DFT results

A Ga atom (neighbours O at 1.83, 1.83 and 1.91 Å; nearest metal Ga at 2.68 Å; 4.28 Å from the defect) with the most spin in its sphere at an O vacancy holding one H (charge 0; as H on metal; the missing O was bonded to 4 Ga; nearest metals Ga at 1.7 Å, Ga at 2.0 Å, Ga at 2.1 Å, Ga at 2.1 Å and Ga at 3.3 Å) in amorphous InGaO_x (In/Ga = 1/2) was studied in LAK on r2SCAN geometries (remark: not checked against measurements; a learned potential made the glass; the isotropic part lacks core polarization; this form is never the stable one in HSE06), where its isotropic average Tr(A)/3 of the ⁶⁹Ga hyperfine tensor equals 1579 MHz, its ⁶⁹Ga hyperfine tensor eigenvalue closest to zero equals 1504 MHz, its principal ⁶⁹Ga hyperfine coupling constant of intermediate magnitude equals 1509 MHz and its ⁶⁹Ga HFC tensor principal value of greatest magnitude equals 1723 MHz. A Ga atom (neighbours O at 1.78, 1.83, 1.87 and 1.88 Å; nearest metal Ga at 2.98 Å; 7.32 Å from the defect) at an O vacancy holding one H (charge 0; as H on metal; the missing O was bonded to 3 Ga; nearest metals Ga at 1.9 Å, Ga at 1.9 Å, Ga at 2.5 Å, Ga at 3.3 Å and Ga at 3.5 Å) in amorphous InGaO_x (In/Ga = 1/5) was studied in DFT (r2SCAN) (remark: not checked against measurements; a learned potential made the glass; this method's Ga and In couplings were 30 to 70% too small in two measured radicals; the isotropic part lacks core polarization; this form is never the stable one in HSE06), where its isotropic average Tr(A)/3 of the ⁶⁹Ga hyperfine tensor equals 57.5 MHz, its ⁶⁹Ga hyperfine tensor eigenvalue closest to zero equals 54.2 MHz, its principal ⁶⁹Ga hyperfine coupling constant of intermediate magnitude equals 54.4 MHz and its ⁶⁹Ga HFC tensor principal value of greatest magnitude equals 63.8 MHz.